{"compound": "bare Pd(111)", "system": "C atom (in CH3In; bonded to 3 H and In) of reacted InMe3 (split into CH3In (on Pd) and 2 × CH3 (on Pd)), coverage 0.95 per nm²", "method": "r²SCAN ΔSCF on r²SCAN+rVV10 geometries", "remark": "not checked against measurements; other products may be lower", "initial-state part of the C 1s shift (relative to C bonded to 3 H and In in gaseous InMe3, after adding the adsorbate-free surface's work function) [eV]": 1.63}
{"compound": "bare W(110)", "system": "C atom (in C8H21N2Si; bonded to 2 H, N and C; C-N 1.46 Å, C-C 1.52 Å; one of 2 alike) of reacted SiH2(NEt2)2 (split into C8H21N2Si (on W) and H (on W)), coverage 0.67 per nm²", "method": "r²SCAN ΔSCF on r²SCAN+rVV10 geometries", "remark": "not checked against measurements; other products may be lower", "initial-state part of the C 1s shift (relative to C bonded to 2 H, N and C in gaseous SiH2(NEt2)2, after adding the adsorbate-free surface's work function) [eV]": 1.28}
{"compound": "TiN(111) slab capped by a complete layer of NH in place of the next N plane", "system": "C atom (in C2H6In; bonded to 3 H and In; one of 2 alike) of the adsorbed product of the step N-H* + InMe3 → N-InMe2* + CH4, coverage 1.08 per nm²", "method": "r²SCAN ΔSCF on r²SCAN+rVV10 geometries", "remark": "not checked against measurements; an idealized termination; the product may have lower forms", "initial-state part of the C 1s shift (relative to C bonded to 3 H and In in gaseous InMe3, after adding the adsorbate-free surface's work function) [eV]": -0.72}
{"compound": "bare monoclinic ZrO2(-111)", "system": "C atom (bonded to O, and to Zr of the surface) of intact adsorbed CO, coverage 0.75 per nm²", "method": "r²SCAN ΔSCF on r²SCAN+rVV10 geometries", "remark": "not checked against measurements", "ΔBE_initial(C 1s) vs. C bonded to O in CO(g) [eV]": 0.97}
{"compound": "adsorbate-free Co (0001) facet", "system": "C atom (bonded to 2 H, N and C; one of 3 alike) of intact adsorbed NEt3, coverage 1.19 per nm²", "method": "r²SCAN ΔSCF on r²SCAN+rVV10 geometries", "remark": "not checked against measurements", "initial-state part of the C 1s shift (relative to C bonded to 2 H, N and C in gaseous NEt3, after adding the adsorbate-free surface's work function) [eV]": 1.79}
{"compound": "ruthenium (0001) bearing a complete H adlayer in the fcc positions", "system": "C atom (in C12H31MoN4, which has no bond to the surface; bonded to 3 H and N; C-N 1.48 Å; one of 3 alike) of reacted Mo(NtBu)2(NMe2)2 (turned into C12H31MoN4 (with H from the slab, with no bond to the surface)), coverage 0.63 per nm²", "method": "r²SCAN ΔSCF on r²SCAN+rVV10 geometries", "remark": "not checked against measurements; other products may be lower", "initial-state part of the C 1s shift (relative to C bonded to 3 H and N in gaseous Mo(NtBu)2(NMe2)2, after adding the adsorbate-free surface's work function) [eV]": 2.26}